Calculated properties

Si(100)-2×1 with the dangling bond of every dimer atom saturated by one Cl, etch step (*Si)2(*SiCl)SiCl + HCl(g) → (*Si)2SiCl2 + *SiHCl (HCl breaking the Si-Si dimer bond; doped with P; P in place of a subsurface Si, two bonds from the site), simulation cell of 1.18 nm²
functional: r2SCAN+rVV10
remark: not checked against measurements; a state is metallic, and so sensitive to the k-mesh
pre-reaction adsorption energy (negative = favorable): -0.15 eV

α-cristobalite SiO2(101) with 4.9 × 10¹⁴ F atoms per cm², ligand transfer F* + SiHCl(CH3)2 → Cl* + SiHF(CH3)2, which hands Cl to a top Si atom (originally bonded to 3 O and 1 F), surface area of 1.63 nm² per cell
functional: rev-vdW-DF2//r2SCAN+rVV10
remark: not checked against measurements
pre-reaction adsorption energy, negative for a bound state: -0.35 eV
net reaction energy including product desorption, relative to the separated reactants: 0.12 eV
reaction energy to the adsorbed products, referenced to the separated reactants, excluding desorption: -0.11 eV
ΔE_des of the gaseous product: 0.23 eV

2×1-reconstructed Si0.5Ge0.5(100) surface, one H per dimer atom, etch step (*Ge)(*Si)SiF2 + HF(g) → (*Si)SiF3 + *GeH (HF breaking the Si-Ge back bond; once the site has reacted with 1 HF), initial bonded neighbors of one Si at the site: F 1.60 Å, F 1.60 Å, Si 2.35 Å, Ge 2.38 Å, 1.22 nm² slab cell
functional: ωB97M-V//r2SCAN+rVV10
remark: not checked against measurements; one random arrangement of the alloy
pre-reaction adsorption energy, negative for a bound state: -0.17 eV
reaction energy from the separated reactants to the product: -1.13 eV